compound & space group & theory & result \\
\hline
rhombohedral ScMn2Co3 & No. 166 & r2SCAN & maximum local magnetic moment 3.81 Bohr magnetons; saturation magnetization 1.64 T; spin polarization ratio at the Fermi energy (absolute value) 38 %; energy by which FM order is favored over the best competing order 4.6 meV per magnetic atom \\
monoclinic potassium metasilicate (K2SiO3) & No. 12 & r2SCAN+rVV10 & total magnetic moment per atom 0.00 Bohr magnetons per atom \\